Simulation summary

Q: What does r2SCAN meta-GGA give for Ca3Pt2Zn2As4 (space group P-3m1)?
A: The 4p orbital population per As atom (occupied states) is 4.5 and the arsenic 4p band centre (filled states only, Fermi level at zero) is -2.91 eV.